Formula, Symmetry, Functional, Result
Ta5VW6, Immm, r2SCAN, elastic constant (C11) 346 GPa; elastic constant (C12) 195 GPa; elastic constant (C13) 223 GPa; elastic constant (C22) 372 GPa; elastic constant (C23) 199 GPa; elastic constant (C33) 347 GPa
Ni3PtO2(BO3)2, C2/m, r2SCAN+U, elastic constant (C44) 57.4 GPa; elastic constant (C55) 97.8 GPa; elastic constant (C66) 45.0 GPa; elastic constant (C15) -12.5 GPa; elastic constant (C25) -12.3 GPa; elastic constant (C35) 9.8 GPa